Formula  Theory  Nearest-neighbor Co distance at the saddle point of the minimum-barrier hop [Å]  Height above the topmost atom of the clean surface at the saddle point of the lowest-barrier hop [Å]  Bader charge at the transition state for the most favourable hop [e]  Unsigned Hirshfeld spin moment of the adatom in the transition state for the easiest hop [μ_B]
lone Re ad-atom on Co(0001)  RPBE  2.23  1.70  -0.07  0.46